Calculated properties

PBEsol gives a cluster of 6 Ta atoms on the clean β-Mo2N(001) surface (most stable 3D or vertical isomer) a shortest Ta-Ta distance within the cluster of 2.56 Å, a shortest distance to a surface N atom of 2.03 Å, a net Bader charge on the cluster of 1.82 e, a net Hirshfeld spin moment on the cluster of 0.0 μB and an adhesion energy against the free cluster frozen in this shape (positive if bound) of 21.07 eV.